Task: estimate the transition-state theory on optB88-vdW//r2SCAN+rVV10 result for tetrakis(dimethylamido)titanium adsorbed on a full inhibitor layer of butanethiol (bound by BuSH → C4H9S* + ½ H2; 5.7 per nm²), less one molecule per cell, on bare Ru(0001) (1.57 nm² cell, gas at 10 Pa) (remark: not checked against measurements; with estimated vibrations).
Answer: log10 θeq of the intact molecule at 250 °C, neglecting reactions -7.4

Q: What does transition-state theory on HSE06-D3(BJ)//r2SCAN+rVV10 give for MoO2Cl2 adsorbed on a full inhibitor layer of pyridine (bound by pyridine → pyridine*; 0.9 per nm²) on non-crystalline Al2O3 with 7.2 surface OH groups per square nanometer (1.11 nm² cell, gas at 10 Pa) (remark: not checked against measurements; one patch of a glass that a learned potential made; the slab has a lower form; with estimated vibrations)?
A: The log10 θeq of the intact molecule at 400 °C, neglecting reactions is -0.3.

Task: estimate the transition-state theory on r2SCAN+rVV10 result for dichlorobis(cyclopentadienyl)hafnium adsorbed on a full inhibitor layer of aniline (bound by aniline → C6H6N* + ½ H2; 2.0 per nm²) on clean (110) surface of tungsten (1.48 nm² cell, gas at 10 Pa) (remark: not checked against measurements; with estimated vibrations).
Answer: log10 θeq of the intact molecule at 250 °C, neglecting reactions -4.3

Task: estimate the transition-state theory on rev-vdW-DF2//r2SCAN+rVV10 result for TaCl5 adsorbed on a full inhibitor layer of aniline (bound by aniline → C6H6N* + ½ H2; 2.6 per nm²), less one molecule per cell, on clean (110) surface of molybdenum (1.54 nm² cell, gas at 10 Pa) (remark: not checked against measurements; with estimated vibrations).
Answer: log10 θeq of the intact molecule at 400 °C, neglecting reactions 0.0

Q: What does transition-state theory on r2SCAN+rVV10 give for RuO4 adsorbed on a full inhibitor layer of acetic acid (bound by AcOH + OH* → C2H3O2* + H2O; 0.7 per nm²) on methyl-terminated amorphous SiO2 with residual OH (2.8 Si-CH3 and 1.4 OH per nm²), a model of SiOCH (1.45 nm² cell, gas at 10 Pa) (remark: not checked against measurements; one patch of a glass that a learned potential made; the slab may have a lower form; with estimated vibrations)?
A: The log10 θeq of the intact molecule at 250 °C, neglecting reactions is -6.4.

Task: estimate the transition-state theory on r2SCAN+rVV10 result for tricarbonyl(trimethylenemethane)ruthenium adsorbed on a full inhibitor layer of bis(dimethylamino)dimethylsilane (bound by SiMe2(NMe2)2 → SiC4H12N* + C2H6N*; 1.3 per nm²) on bare C54-TiSi2(001) (1.57 nm² cell, gas at 10 Pa) (remark: not checked against measurements; the slab has a lower form; with estimated vibrations).
Answer: log10 θeq of the intact molecule at 250 °C, neglecting reactions -4.3

Q: What does transition-state theory on optB88-vdW//r2SCAN+rVV10 give for HfCl4 adsorbed on a full inhibitor layer of (dimethylamino)trimethylsilane (bound by SiMe3(NMe2) → SiC5H14N* + ½ H2; 2.0 per nm²) on clean (100) surface of copper (1.01 nm² cell, gas at 10 Pa) (remark: not checked against measurements; it binds more strongly between the inhibitors; rates may be too high at low temperature; with estimated vibrations)?
A: The log10 θeq of the intact molecule at 250 °C, neglecting reactions is -3.2.

Task: estimate the transition-state theory on rev-vdW-DF2//r2SCAN+rVV10 result for H2 adsorbed on TiN(111), with a full layer of O in the places of the next N, and H on one O in three, carrying the product of O-H* + RuO4 → O* and (RuO4·H)* (0.93 nm² cell, gas at 10 Pa) (remark: not checked against measurements; a structure isn't fully relaxed; includes a rearrangement of the surface; the adsorbed molecule has a nearly broken bond; the reference surface relaxed to a lower form).
Answer: log10 θeq of the intact molecule at 250 °C, neglecting reactions -2.0

Task: estimate the transition-state theory on rev-vdW-DF2//r2SCAN+rVV10 result for MoOF4 adsorbed on a full inhibitor layer of acetic acid (bound by AcOH + NH2* → C2H3O2* + NH3; 4.3 per nm²), less one molecule per cell, on amorphous Si3N4 with surface densities of 4.3 NH2 and 4.3 NH per nm² (1.16 nm² cell, gas at 10 Pa) (remark: not checked against measurements; one patch of a glass that a learned potential made; the slab has a lower form; with estimated vibrations).
Answer: log10 θeq of the intact molecule at 400 °C, neglecting reactions -5.1

Task: estimate the transition-state theory on HSE06-D3(BJ)//r2SCAN+rVV10 result for methylsilane adsorbed on Si(100)-(2×1) with two Cl per dimer, one on each dimer atom (1.18 nm² cell, gas at 10 Pa) (remark: not checked against measurements).
Answer: log10 θeq of the intact molecule at 250 °C, neglecting reactions -8.8

Q: What does transition-state theory on optB88-vdW//r2SCAN+rVV10 give for bis(ethylcyclopentadienyl)ruthenium adsorbed on a full inhibitor layer of bis(dimethylamino)dimethylsilane (bound by SiMe2(NMe2)2 + H* → SiC4H12N* + C2H7N; 1.4 per nm²) on native copper oxide modeled as Cu2O(100) with 5.6 bridging OH nm⁻² (1.43 nm² cell, gas at 10 Pa) (remark: not checked against measurements; with estimated vibrations)?
A: The log10 θeq of the intact molecule at 250 °C, neglecting reactions is -5.5.

Q: What does transition-state theory on HSE06-D3(BJ)//r2SCAN+rVV10 give for bis(ethylcyclopentadienyl)ruthenium adsorbed on a full inhibitor layer of ethanol (bound by EtOH + OH* → C2H5O* + H2O; 4.5 per nm²) on m-ZrO2(-111) hydroxylated with 4.5 bridging OH nm⁻² (1.33 nm² cell, gas at 10 Pa) (remark: not checked against measurements; with estimated vibrations)?
A: The log10 θeq of the intact molecule at 250 °C, neglecting reactions is -7.4.

Task: estimate the transition-state theory on ωB97M-V//r2SCAN+rVV10 result for tricarbonyl(trimethylenemethane)ruthenium adsorbed on amorphous TiO2 with 4.1 OH per nm² (1.46 nm² cell, gas at 10 Pa) (remark: not checked against measurements; one patch of a glass that a learned potential made).
Answer: log10 θeq of the intact molecule at 250 °C, neglecting reactions -5.7

Task: estimate the transition-state theory on HSE06-D3(BJ)//r2SCAN+rVV10 result for tetrakis(dimethylamido)hafnium adsorbed on a full inhibitor layer of 3-hexyne (bound by hexyne + H* → C6H11*; 2.5 per nm²), less one molecule per cell, on non-crystalline HfO2 with 6.7 surface OH groups per square nanometer (1.19 nm² cell, gas at 10 Pa) (remark: not checked against measurements; one patch of a glass that a learned potential made; with estimated vibrations).
Answer: log10 θeq of the intact molecule at 250 °C, neglecting reactions -4.9